1. rock salt SeYb in Fm-3m, no. 225: vdW-DF3-opt2 isotropic shear modulus 42.9 GPa, isotropic Young's modulus 103 GPa, isotropic Poisson's ratio 0.201, elastic constant C11 155 GPa, elastic constant C12 8.8 GPa, elastic constant C13 8.8 GPa
2. chalcopyrite ZnSnAs2 in I-42d: RPBE isotropic shear modulus 29.3 GPa, isotropic Young's modulus 73.0 GPa, isotropic Poisson's ratio 0.245, elastic constant C11 73.8 GPa, elastic constant C12 34.5 GPa, elastic constant C13 34.4 GPa; vs experimental value: Young's modulus 97.7 GPa
3. Ni3O8V2 in Cmce, no. 64: optB88-vdW isotropic shear modulus 64.3 GPa, isotropic Young's modulus 167 GPa, isotropic Poisson's ratio 0.296, elastic constant C11 216 GPa, elastic constant C12 93.2 GPa, elastic constant C13 91.7 GPa
4. Bi4Si3O12 in I-43d: LAK isotropic shear modulus 53.5 GPa, isotropic Young's modulus 125 GPa, isotropic Poisson's ratio 0.170, elastic constant C11 140 GPa, elastic constant C12 24.7 GPa, elastic constant C13 24.7 GPa
5. beta-B2HfO5: PBE+D3 isotropic shear modulus 139 GPa, isotropic Young's modulus 345 GPa, isotropic Poisson's ratio 0.245, elastic constant C11 394 GPa, elastic constant C12 137 GPa, elastic constant C13 104 GPa
6. reedmergnerite (BNaO8Si3): PBE+D3 isotropic shear modulus 47.6 GPa, isotropic Young's modulus 117 GPa, isotropic Poisson's ratio 0.234, elastic constant C11 215 GPa, elastic constant C12 13.0 GPa, elastic constant C13 48.9 GPa
7. chalcopyrite CuGaS2: AM05 isotropic shear modulus 39.1 GPa, isotropic Young's modulus 102 GPa, isotropic Poisson's ratio 0.300, elastic constant C11 116 GPa, elastic constant C12 67.7 GPa, elastic constant C13 69.0 GPa
8. BiMn2O5 in Pbam: B3LYP isotropic shear modulus 70.7 GPa, isotropic Young's modulus 179 GPa, isotropic Poisson's ratio 0.266, elastic constant C11 143 GPa, elastic constant C12 97.5 GPa, elastic constant C13 63.7 GPa